formula  symmetry  theory  E_form of the lowest-energy stoichiometric antisite pair [eV]
NaLaS2  I4_1/amd, #141  r²SCAN  0.66
Ag2WS4  I-42m, #121  r²SCAN  2.74